## an isolated pair of neutral Cr and Se atoms, lowest electronic state found, relative to the separate atoms
scalar-relativistic r²SCAN results
remark: not checked against measurements
interatomic potential energy U(r) at r = 2 Å: -2.429 eV